First-principles data

CH3C(O)CHC(CH2)O_ads on rhodium (111) was studied in RPBE//rev-vdW-DF2 (remark: the same calculation in rev-vdW-DF2 missed its lab check), where its formation energy relative to CH4(g), H2O(g) and H2(g) equals 6.87 eV. a water impurity in amorphous InGaZnO4 (one extra H2O, in molecular form or as two OH groups) (at a site beside a void where it rests at charge 0 as two hydroxyls, with O bonded to Zn at 2.09 Å, In at 2.16 Å, In at 2.56 Å, and O bonded to In at 2.16 Å, In at 2.18 Å, Fermi level at the conduction band minimum, against water vapour) was studied in HISS (remark: a learned potential made the glass; not checked against measurements, and a related check on crystals missed; without dispersion; one site in one model), where its defect formation energy, q = 0 equals -0.64 eV. Within optB88-vdW//rev-vdW-DF2, SiBrI on Si-terminated Mo3Si(110) (remark: the same calculation in rev-vdW-DF2 missed its lab check; some starts fell apart, so it may be short-lived) is found to have a ΔE_f [HBr(g)/SiH4(g)/HI(g)/H2(g) reference] of -2.85 eV. interstitial O in amorphous In-Ga-Zn oxide (In:Ga:Zn = 2:1:1) (at a site where it rests at charge 0 as a peroxide ion, with O bonded to In at 2.25 Å, In at 2.30 Å, In at 2.63 Å, and O bonded to In at 2.18 Å, In at 2.29 Å, In at 2.30 Å, Fermi level at the conduction band minimum, against ½O2) was studied in HISS (remark: a learned potential made the glass; not checked against measurements, and a related check on crystals missed; one site in one model; includes a lasting rearrangement of the glass), where its defect formation energy, q = 0 equals 1.07 eV and its defect formation energy, q = -2 equals -1.90 eV. Within optB88-vdW//rev-vdW-DF2, CHCHCHCHCHCC_ads on copper (111) (remark: the same calculation in rev-vdW-DF2 missed its lab check) is found to have a formation energy relative to CH4(g) and H2(g) of 10.03 eV. AlHCp adsorbed on Al-terminated Al3Ta(110) was studied in r2SCAN+rVV10//rev-vdW-DF2 (remark: the same calculation in rev-vdW-DF2 missed its lab check), where its formation energy (reference species: Al(s), CH4(g), H2(g)) equals 5.45 eV. Within HSE06 (relaxed in HSE06), a substitutional chlorine impurity (Cl_O) in amorphous In2O3 (at an O site originally bonded to In at 2.09 Å, In at 2.14 Å, In at 2.17 Å, Fermi level at the conduction band minimum, against ½Cl2 and ½O2) (remark: a learned potential made the glass; not checked against measurements; one site in one model) is found to have a defect formation energy, q = +1 of 0.53 eV. Within RPBE//rev-vdW-DF2, CH3CH2CHC_ads on molybdenum (110) (remark: the same calculation in rev-vdW-DF2 missed its lab check; some starts fell apart, so it may be short-lived) is found to have a formation energy relative to CH4(g) and H2(g) of 3.61 eV. Within optB88-vdW//rev-vdW-DF2, TiI on Al-terminated gamma-TiAl(110) (remark: the same calculation in rev-vdW-DF2 missed its lab check) is found to have a formation energy (reference species: Ti(s), HI(g), H2(g)) of -1.80 eV. Within r2SCAN+rVV10//rev-vdW-DF2, Al(CH3CH(CH2)CH3)F adsorbed on Al/Ir-terminated IrAl(110) (remark: the same calculation in rev-vdW-DF2 missed its lab check) is found to have an E_f (vs. Al(s), CH4(g), HF(g), H2(g)) of -0.89 eV. interstitial Cl in amorphous In-Ga oxide (In:Ga = 1:2) (at a site where it rests at charge -1 as a chloride ion, with Cl bonded to Ga at 2.33 Å, Fermi level at the conduction band minimum, against ½Cl2) was studied in r2SCAN (remark: a learned potential made the glass; not checked against measurements; one site in one model; includes a lasting rearrangement of the glass), where its defect formation energy, q = -1 equals -0.36 eV. cyclo-C(CH2CH3)CH2CH2CHCH adsorbed on Ru(10-15) was studied in r2SCAN+rVV10//rev-vdW-DF2 (remark: the same calculation in rev-vdW-DF2 missed its lab check), where its formation energy relative to CH4(g) and H2(g) equals 4.37 eV.